- NiSi in Pmmn, #59: r²SCAN maximum distance from Ni to its first-shell neighbors 2.648 angstrom
- C17H13F3O5S in P-1, at 0.5 GPa: HSE06+D3(BJ) (remark: doubtful: the cell isn't fully relaxed) calculated VBM–CBM gap 2.38 eV
- CsMg2Zn2As3 in Pmmm: r²SCAN hole conductivity effective mass (directional harmonic mean) 0.313 m0
- ordered LiTa0.75Nb0.25O3 in Im-3m, #229: r²SCAN calculated minimum direct energy gap 2.618 eV